{"compound": "AuSbAs", "space_group": "P213", "system": "on the lattice of AuBiAs", "method": "SOGGA", "DOS within ~0.4 eV of EF [states/eV per atom]": 0.410}
{"compound": "O6PdTa2", "space_group": "Cmmm", "method": "WC", "DOS within ~0.4 eV of EF [states/eV per atom]": 0.400}
{"compound": "Mo3NbSe7Te", "space_group": "P3m1", "system": "biaxially strained by +2% in the (0001) plane, cell otherwise fixed", "method": "HSE06+D3(BJ)", "remark": "doubtful: the average over energy may be far from the value at the Fermi level itself, and can even change the other way", "DOS within ~0.4 eV of EF [states/eV per atom]": 0.187}
{"compound": "OSb3Se3", "space_group": "P6_3/m", "method": "DFT (PBEsol)", "remark": "doubtful", "DOS within ~0.4 eV of EF [states/eV per atom]": 0.304}
{"compound": "AsLaSb", "space_group": "P4/nmm", "method": "PBEsol+D3(BJ)", "DOS within ~0.4 eV of EF [states/eV per atom]": 0.684}
{"compound": "Ge3SiTa4Zr4", "space_group": "Pm", "system": "fixed Zr4Mo4SiGe3 cell", "method": "r2SCAN meta-GGA", "DOS within ~0.4 eV of EF [states/eV per atom]": 0.493, "Voigt–Reuss–Hill shear modulus [GPa]": 109.4, "Young's modulus (Voigt–Reuss–Hill average) [GPa]": 279.2, "ν_VRH": 0.276, "speed of sound (longitudinal, polycrystalline) [km s⁻¹]": 5.760, "transverse elastic wave velocity in the polycrystal [km s⁻¹]": 3.202}
{"compound": "IrMo3PtRu", "space_group": "Amm2", "method": "revTPSS", "DOS within ~0.4 eV of EF [states/eV per atom]": 0.791}
{"compound": "SrCu2O3", "space_group": "Pmmn", "system": "-2% uniaxial strain along [001]", "method": "BLYP", "DOS within ~0.4 eV of EF [states/eV per atom]": 0.337, "strain-induced change in total energy [meV/atom]": 1.739, "σ (uniaxial, tension positive) [GPa]": -1.938}